Simulation summary

| Crystal | Case | Theory | Remark | Result |
|---|---|---|---|---|
| N in place of one Si atom in the top plane of the Mo/Si-terminated tetragonal MoSi2(110) surface | structural relaxation displaces nitrogen from the site | RPBE on rescaled rev-vdW-DF2 geometries | the same calculation in rev-vdW-DF2 missed its lab check on pure metals | E_form(N_Si) with respect to NH3(g) − 3/2 H2(g) and solid Si 1.88 eV; solute segregation energy (zero at the corresponding site 4.5 Å deep, negative where this site is more stable) -2.47 eV |
| dissociation of gas-phase TaOBr2⁺ into TaOBr⁺ and Br | - | ωB97M-V//ωB97X-D3(BJ) | not checked against measurements | energy of dissociation at 0 K 3.82 eV |